Calculated properties

Task: estimate the DFT-r2SCAN result for the 197Au Mössbauer spectrum of Ca8AuP5 in I-4.
Answer: quadrupole splitting (Au) -0.32 mm/s, field gradient Vzz (Au) -3.02 ×10²¹ V/m² and field gradient's asymmetry (Au) 0.00

Task: estimate the DFT-r2SCAN result for tetragonal ScIr2Zn in P4/mmm, no. 123.
Answer: quadrupole coupling size (Ir) 267 MHz and highest NQR line (Ir) 152 MHz

Task: estimate the r²SCAN with HSE06 band edges result for Mg on Sm's site in CsSm(CO3)2 in C2/c (in the growth that favours it most) (remark: further charges may be stable).
Answer: formation energy with Fermi level in mid gap 0.30 eV

Task: estimate the r²SCAN + spin-orbit coupling result for tetragonal FeRh3Ga2 in P4/mmm, no. 123.
Answer: orbital moments (spins along c, Fe) 0.049 μB and orbital moments (spins along a, Fe) 0.054 μB

Q: What does HSE06 + spin-orbit coupling give for p-type carriers in rhombohedral Sr2Hf7O16 in R-3, no. 148?
A: The highest power factor over relaxation time (900 K) is 19 ×10¹⁰ W/(m K² s).

Task: estimate the r²SCAN+rVV10 with HSE06 band edges result for Li(110) on LaScO3(010) (orthorhombic perovskite structure).
Answer: electron barrier 1.45 eV

Q: What does HSE06 + spin-orbit coupling give for orthorhombic ZnInON in Pmc21, no. 26?
A: The undoped Seebeck coefficient (600 K) is -659 μV/K and the undoped Seebeck coefficient (900 K) is -437 μV/K.

Task: estimate the DFT-r2SCAN result for orthorhombic ZrTiNb in I212121, no. 24.
Answer: formation energy 0.1 eV per atom

Q: What does DFT-r2SCAN give for orthorhombic PdGeSe in Pca21, no. 29?
A: The field gradient's asymmetry (Se) is 0.15.

Task: estimate the r²SCAN+rVV10 result for P-43m Cu3TaS4(110) on P-4m2 AlGaAs2(112) [zincblende (110)].
Answer: work of separation 0.74 J/m² and interface dipole 1.52 eV

Task: estimate the DFT-HSE06 result for p-type carriers in monoclinic Nd4Cu2O7 in C2/m, no. 12.
Answer: Seebeck coefficient at 600 K (doping 1e+18 per cm³) 768 μV/K, Seebeck coefficient at 600 K (doping 1e+19 per cm³) 570 μV/K, Seebeck coefficient at 600 K (doping 1e+20 per cm³) 371 μV/K and Seebeck coefficient at 600 K (doping 1e+21 per cm³) 166 μV/K

Q: What does r²SCAN+rVV10 give for the tetragonal MoO2(001)/trigonal GaAsO4(01-12) interface?
A: The interface dipole is -1.52 eV.

Q: What does r²SCAN+rVV10 with HSE06 band edges give for a Ti dopant on a Mo site in 2H-molybdenum disulphide (in the growth that favours it most)?
A: The formation energy with Fermi level at valence band top (charge -1) is 1.40 eV and the formation energy with Fermi level at valence band top (charge -2) is 2.21 eV.

Task: estimate the DFT-r2SCAN result for the 193Ir nuclear gamma resonance (NGR) spectrum of hexagonal Co5Ir in P-62m, no. 189.
Answer: quadrupole splitting (Ir) -0.14 mm/s, field gradient Vzz (Ir) -0.91 ×10²¹ V/m² and field gradient's asymmetry (Ir) 0.00

Task: estimate the r²SCAN with HSE06 band edges result for Sr in contact with InAlAs2(001) (remark: this method failed a lab check: a barrier's change between two contacts on one III–V crystal; this method failed a lab check: a barrier's change between two nitrides or other such compounds on Si or Ge).
Answer: electron barrier 0.14 eV and hole barrier 1.22 eV

Task: estimate the r²SCAN + spin-orbit coupling result for Na2MnHfTe4 in P2/m.
Answer: orbital moments (spins along [304], Mn) 0.025 μB and orbital moments (spins along b, Mn) 0.022 μB